Fe5Co2 in C2/m, +3% uniaxial strain along [010], other dimensions held | PBEsol | computed energy band gap: 0.0 eV
Ti₃VCrN₅ in R3m | HSEsol | computed energy band gap: 0.0 eV
ordered In₀.₂₅Ga₀.₇₅P₀.₇₅Sb₀.₂₅ in P3m1, lattice parameters set to InGa₃As₃Sb values | PBEsol | computed energy band gap: 0.0 eV
USi₃ in Pm-3m | rVV10 | computed energy band gap: 0.0 eV; vs experiment: band gap = 0 eV (cubic, metallic, no gap)